{"formula": "ordered In0.5Ga0.5Te", "sg": "No. 8", "xc": "rev-vdW-DF2", "average of the 3 shortest interatomic distances from the Te site [Å]": 2.832}
{"formula": "ZrSnPtTe6", "sg": "No. 8", "xc": "r2SCAN+D3(BJ)", "average of the 3 shortest interatomic distances from the Te site [Å]": 2.856}
{"formula": "CsKLi2ZrTe4", "sg": "No. 3", "xc": "r²SCAN", "average of the 3 shortest interatomic distances from the Te site [Å]": 2.804}
{"formula": "AlBiTe2", "sg": "No. 15", "xc": "r²SCAN", "average of the 3 shortest interatomic distances from the Te site [Å]": 2.767}